Computed values

| crystal | space group | theory | result |
|---|---|---|---|
| orthorhombic Cd₂RhSr | Cmcm | DFT (r2SCAN) | unscreened Drude ħω_p 3.97 eV; minimum unscreened ħω_p over polarizations 2.87 eV; ħω of the lowest plasmon 7.97 eV; plasmonic FOM (−Re ε/Im ε) at 633 nm 0.58; percentage of solar radiation absorbed by an opaque slab 37 %; T_vis of a 10 nm film 33 % |
| trigonal SnInS₃ | P3̄1m | r²SCAN+rVV10 | electron effective mass m* 0.19 m0 |
| tetragonal ordered Ba₀.₁₈₇₅Sr₀.₀₆₂₅Ca₀.₇₅ | P4/mmm | DFT (r2SCAN) | Bader volume averaged over Ba sites 42.7 Å^3; Bader volume averaged over Sr sites 32.2 Å^3; Bader volume averaged over Ca sites 50.7 Å^3 |
| tetragonal V₄SrCs₂O₁₂ | P4/mmm | DFT (r2SCAN) | size of the Sr NMR quadrupolar coupling C_Q 4.20 MHz; Sr NQR frequency ν_NQR (highest line) 0.700 MHz; V_zz at the V nucleus -4.47 ×10²¹ V/m²; asymmetry parameter of the electric field gradient at V 0.36; size of the V NMR quadrupolar coupling C_Q 5.62 MHz; V NQR frequency ν_NQR (highest line) 1.19 MHz |